According to PBE0, zinc-blende ZnTe has a theoretical band gap of 3.0 eV. Experiment gives ZnTe (F-43m) a band gap of 2.28 eV (298 K).